Calculated properties

Within WC, the neutral copper interstitial in rhombohedral Y6VO12 (R-3, No. 148) (38-site supercell) is found to have a density of states within about 0.4 eV of the Fermi level of 0.083 states/eV per atom, a spin polarisation near the Fermi level of -73.82 %, a net spin moment of the cell of 1 μB and a largest spin moment on one atom of 0.516 μB.
Nb substituting for Ta (next to 6 S) in TaWS3Se (P1) (1 in 4) was studied in LDA, where its density of states within about 0.4 eV of the Fermi level equals 0.480 states/eV per atom.
trigonal ordered TaMoS1.5Se2.5 (P3m1, No. 156) was studied in HISS, where its density of states within about 0.4 eV of the Fermi level equals 0.303 states/eV per atom.
Within HSE06, the neutral carbon interstitial in trigonal Mg3Y3IrCuZn (P3, No. 143) (27-site supercell) is found to have a density of states within about 0.4 eV of the Fermi level of 0.575 states/eV per atom.
Ti substituting for Mn in TaMn4Rh (F-43m) (1 in 16) was studied in HSE06 (remark: doubtful: the average over energy may be far from the value at the Fermi level itself, and can even change the other way), where its density of states within about 0.4 eV of the Fermi level equals 0.582 states/eV per atom.
A neutral rhodium antisite on the magnesium site (12-fold site) in monoclinic Mg2ZrRh (C2/m, No. 12) (32-site supercell) was studied in HSEsol, where its density of states within about 0.4 eV of the Fermi level equals 0.447 states/eV per atom.
A neutral carbon vacancy in 312 MAX phase Zr3C2Sn (36-site supercell) was studied in r²SCAN+SOC, where its density of states within about 0.4 eV of the Fermi level equals 0.350 states/eV per atom.
tetragonal ordered Ta0.5Nb0.5Rh3 (P4/mmm, No. 123) was studied in vdW-DF-cx, where its density of states within about 0.4 eV of the Fermi level equals 0.634 states/eV per atom.
Within r2SCAN, a nickel-on-platinum substitution (10-fold site) in orthorhombic MoPt2Si3 (Pmc2_1, No. 26) (on 1 of 8 sublattice sites) is found to have a density of states within about 0.4 eV of the Fermi level of 0.221 states/eV per atom.
orthorhombic Zr4BN2 (Cmcm, No. 63) was studied in MGGAC, where its density of states within about 0.4 eV of the Fermi level equals 0.376 states/eV per atom.
Within r²SCAN+SOC, rhombohedral BaCu3S3 (R-3, No. 148) is found to have a density of states within about 0.4 eV of the Fermi level of 0.639 states/eV per atom.
Within PBEsol, a sheet of Nb2RhS6 is found to have a density of states within about 0.4 eV of the Fermi level of 0.379 states/eV per atom.
Within OFR2, tetragonal Mg5PdIn (P4/mmm, No. 123) is found to have a density of states within about 0.4 eV of the Fermi level of 0.350 states/eV per atom.
Within r²SCAN+SOC, an yttrium-on-lanthanum substitution in orthorhombic La2Au3GaAl4 (C222, No. 21) (on 1 of 6 sublattice sites) is found to have a density of states within about 0.4 eV of the Fermi level of 0.404 states/eV per atom.
Within PBEsol, a neutral platinum vacancy (site 2 of 4) in tetragonal Pt9In2Bi (P4/mmm, No. 123) (24-site supercell) is found to have a density of states within about 0.4 eV of the Fermi level of 0.476 states/eV per atom.
rhombohedral Hf2Ti2Cr3N7 (R3m, No. 160) was studied in r²SCAN+rVV10 (remark: doubtful), where its density of states within about 0.4 eV of the Fermi level equals 0.272 states/eV per atom, its spin polarisation near the Fermi level equals -27.75 % and its largest spin moment on one atom equals 2.364 μB.